First-principles data

According to PBEsol+D3, the ordered In0.2Al0.8As0.6Sb0.4 (010) surface in Imm2, No. 44 (slab thickness = 8.4 Å) (remark: doubtful: it includes the strain energy of another functional's geometry) has a specific surface energy of 0.83 J/m2.

According to r2SCAN+D3(BJ)-ATM, the Ti2Nb5Mo (100) surface in I4/mmm, No. 139 (slab thickness = 9.1 Å) has a specific surface energy of 2.40 J/m2.

According to MEAM (force field), the L10 VPt (101) surface (slab thickness = 15.4 Å) has a specific surface energy of 2.34 J/m2.

At the PET-OMat-S (machine-learned potential) level, the RuNi2Cu (11-20) surface in R3m, No. 160 (slab thickness = 3.8 Å) shows a specific surface energy of 2.28 J/m2.